r2SCAN gives barium-doped tetragonal HfO2 (space group P42/nmc) with Ba on 6.25% of its cation sites and compensating vacancies on 3.12% of its O sites (clamped to the polar phase's (111) plane at +2% biaxial strain, in its own lowest orientation, one quasi-random Hf30Ba2O62 cell) (remark: the same calculation in r2SCAN+rVV10 missed its lab check; the tetragonal cell is distorted, and is tetragonal only on average) a mean strain-clamped static permittivity, electronic plus ionic of 29.2, a static εzz at fixed strain, z along the film normal and the fourfold axis at about 55° to z of 25.0, a smallest eigenvalue of the static εr tensor at zero strain change of 22.7, an intermediate principal clamped static permittivity ε^S of 28.7 and an ε_max^S (static, largest principal value) of 36.1.

r2SCAN predicts that Y-doped m-HfO2 (P21/c), 12.5 cat% Y, with 3.12% compensating O vacancies (clamped to the polar phase's (001) plane at +2% biaxial strain, in its own lowest orientation, one quasi-random Hf28Y4O62 cell) (remark: not checked against measurements) has a mean strain-clamped static permittivity, electronic plus ionic of 17.5, a static out-of-plane κ at fixed strain, long and twofold axes in the film plane of 19.4, a mean optical dielectric constant of 4.41, a smallest eigenvalue of the static εr tensor at zero strain change of 15.3, an intermediate principal clamped static permittivity ε^S of 17.7 and an ε_max^S (static, largest principal value) of 19.5.

PBEsol gives La/V co-doped tetragonal HfO2 (P42/nmc) with 6.25% La and 6.25% V on the cation sites (stress-free, one quasi-random Hf28La2V2O64 cell) (remark: the same calculation in r2SCAN+rVV10 missed its lab check; the tetragonal cell is distorted, and is tetragonal only on average; the cell is held, and may deform if free; linear only in small fields) a mean strain-clamped static permittivity, electronic plus ionic of 38.8, a smallest eigenvalue of the static εr tensor at zero strain change of 25.4, an intermediate principal clamped static permittivity ε^S of 41.8 and an ε_max^S (static, largest principal value) of 49.3.

LDA predicts that Ca4Ti3O10 in the Ruddlesden-Popper structure ((001) film at +2% biaxial strain, space group Pc, the ideal Ruddlesden-Popper cell's axes a ≤ b, single domain at 0 K and fixed strain) (remark: the same calculation in r2SCAN+rVV10 missed its lab check; the Ruddlesden-Popper cell can't hold tilts that may lower it; the cell is polar, so this may be a frozen ferroelectric's response) has a mean static relative permittivity of 71.6, an out-of-plane static κ of 28.7, a total (electronic + ionic) dielectric constant along a of 93.1, a total (electronic + ionic) dielectric constant along b of 93.1 and a static dielectric constant along c of 28.7.

r²SCAN+rVV10 gives HfO2 in the polar orthorhombic Pca2_1 structure with Se substituted on 6.25% of the anion sites (stress-free, Hf32O60Se4 cell) a mean strain-clamped static permittivity, electronic plus ionic of 24.4, a static relative permittivity εr along the long axis a at constant strain of 23.6, a static relative permittivity εr along the b axis at constant strain of 24.1 and a clamped static relative permittivity along the polar axis c of 25.3.

PBEsol gives Ti-site co-substituted CaTiO3 perovskite (1 Ga + 1 Ta, 8-f.u. cell) (lowest arrangement found, stress-free, space group P1, pseudocubic axes a ≤ b ≤ c, single domain at 0 K and fixed strain) (remark: the same calculation in r2SCAN+rVV10 missed its lab check; a very soft mode makes the permittivity uncertain along one axis; functionals disagree over twofold along one direction; the cell is polar, so this may be a frozen ferroelectric's response; r2SCAN+rVV10 overestimates undoped CaTiO3's permittivity) a mean static relative permittivity of 257, a total (electronic + ionic) dielectric constant along a of 216, a total (electronic + ionic) dielectric constant along b of 451 and a static dielectric constant along c of 105.

HSE06 gives Sc,Cl-codoped polar orthorhombic ZrO2 (Pca2₁) with Sc on 6.25% of cation sites and Cl on 3.12% of anion sites (stress-free, one quasi-random Zr30Sc2O62Cl2 cell) a mean strain-clamped static permittivity, electronic plus ionic of 26.0, a static relative permittivity εr along the long axis a at constant strain of 21.9, a static relative permittivity εr along the b axis at constant strain of 27.2 and a clamped static relative permittivity along the polar axis c of 28.8.